r2SCAN meta-GGA run on Y₂ScMgC (P4/mmm, no. 123) finished: permittivity at 633 nm (ε1) = 6.6, permittivity at 633 nm (ε2) = 15
r2SCAN meta-GGA run on Ba₂NpO₅ (C2/c, no. 15) finished: energy of formation = -3.25 eV per atom
r²SCAN+rVV10 run on BaCa2SbP (P4mm) finished: bulk modulus = 29 GPa
r²SCAN+U shifted to the HSE06 gap run on TlCaUCl₆ (P-31c, no. 163) finished: refractive index at long wavelengths = 1.74, electronic permittivity = 3.04, refractive index at 589 nm = 1.79, birefringence at long wavelengths = 0.022, birefringence at 589 nm = 0.025, Abbe number = 19
r2SCAN meta-GGA run on LiMgP (Pnma, no. 62) finished: electron mass (along b) = 0.31 m_e, electron mass (along a) = 0.32 m_e, electron mass (along c) = 0.35 m_e
r²SCAN shifted to the HSE06 gap run on Sr₂Pb₂SmCu₃O₈ (P4/mmm, no. 123) (remark: 4f levels left out) finished: calculated onset above band gap = 0.04 eV, onset of direct absorption at 10 per μm = 2.95 eV, direct absorption at 589 nm = 0.00 per μm, efficiency of an ideal solar cell 0.5 μm thick by direct absorption = 14.9 %
HSE06 hybrid DFT run on K₂CrPN₄ (I-4, no. 82) finished: calculated least direct gap = 0.61 eV
r2SCAN meta-GGA run on BaSi2P2 (P42mc) finished: shear modulus = 41.1 GPa, Young's modulus = 101 GPa, Poisson ratio = 0.23, density = 3.61 g/cm³, hydrostatic bulk modulus = 62.2 GPa, universal anisotropy index = 0.16
r2SCAN meta-GGA run on SrNi2As2 (I4/mmm) finished: interband ε2 (0.5 eV) = 42, interband ε2 (0.75 eV) = 44, interband ε2 (1 eV) = 22, interband ε2 (1.25 eV) = 12, interband ε2 (1.5 eV) = 9.6, interband ε2 (2 eV) = 7.9
r²SCAN+U run on Li₃TiV₂O₆ (P-1, no. 2) finished: calculated least direct gap = 0.40 eV
r2SCAN meta-GGA run on Y₃RhC₄ (Immm, no. 71) finished: wavelength (dip in reflectance) = 700 nm, reflectance (dip in reflectance) = 38 %
r²SCAN+rVV10 run on Sr₂SnSe₃ (C2/c, no. 15) finished: bulk modulus = 44 GPa
r²SCAN+U run on SrLaCrSnO₆ (Pc, no. 7) finished: electron mass (along b) = 0.91 m_e, electron mass (normal to the ab plane) = 0.96 m_e, electron mass (along a) = 1.0 m_e
HSE06 hybrid DFT run on LiSrRu₂O₈ (C2/m, no. 12) finished: calculated band gap = 0.00 eV
r²SCAN+rVV10 run on Ba₃Sn₄Bi₄ (Immm, no. 71) finished: electrons per atom (filled shells, Bi 6s) = 1.8, band centre from the Fermi level (filled shells, Bi 6s) = -10.98 eV, electrons per atom (filled shells, Bi 6p) = 3.7, band centre from the Fermi level (filled shells, Bi 6p) = -2.64 eV
r2SCAN meta-GGA run on Y₂AgSi (Amm2, no. 38) finished: width of hyperbolic range = 0.00 eV, mean interband ε2 from 800 to 2500 nm = 24